Calculated properties

crystal, system, method, remark, enthalpy of reaction at 298 K [eV]
reaction Rh(cod)Cp(g) + 23/2 O3(g) → Rh(s) + 13 CO2(g) + 17/2 H2O(g), "cod: 1,5-cyclooctadiene", CCSD(T) with measured sublimation enthalpies, -, -94.02
reaction Al(CH3CH(CH2)CH3)3(g) + 3 Cu(P(CH3)3)Cp(g) → Cu3Al(s) + 3 CpH(g) + 3 CH3C(CH2)CH3(g) + 3 P(CH3)3(g), -, ωB97M(2) with measured sublimation enthalpies and rev-vdW-DF2's formation energy of the solid, the same calculation in ωB97M-V missed its lab check, 2.15